Calculated properties

[HSE06 on r²SCAN+rVV10 geometries] layered hexagonal AlN doped with 16.7 cat% La, held flat, in-plane lattice fixed to that of wurtzite (0001) at -2% biaxial strain, one Al40La8N48 special quasirandom structure (remark: not checked against measurements): top of the valence band relative to that in the wurtzite film after aligning at the anion sites = 0.28 eV, anion-aligned CBM shift from the wurtzite film = -0.76 eV
[HSE06 on r²SCAN+rVV10 geometries] layered hexagonal GaN doped with 8.33 cat% B, held flat, in-plane lattice fixed to that of wurtzite (0001) at +1% biaxial strain, one Ga44B4N48 special quasirandom structure (remark: not checked against measurements): top of the valence band relative to that in the wurtzite film after aligning at the anion sites = -0.02 eV, anion-aligned CBM shift from the wurtzite film = 0.01 eV
[HSE06 on r²SCAN+rVV10 geometries] layered hexagonal AlN doped with 33.3 cat% Sc, held flat, in-plane lattice fixed to that of wurtzite (0001) at +3% biaxial strain, one Al32Sc16N48 special quasirandom structure (remark: not checked against measurements): top of the valence band relative to that in the wurtzite film after aligning at the anion sites = 0.83 eV, anion-aligned CBM shift from the wurtzite film = -0.32 eV
[HSE06 on r²SCAN+rVV10 geometries] layered hexagonal (held flat) AlN with Zn on 8.33% of the cation sites and Si on 8.33% of the cation sites, clamped to the wurtzite phase's (0001) plane at +3% biaxial strain, one quasi-random Al40Zn4Si4N48 cell (remark: not checked against measurements): top of the valence band relative to that in the wurtzite film after aligning at the anion sites = 0.61 eV, anion-aligned CBM shift from the wurtzite film = 0.82 eV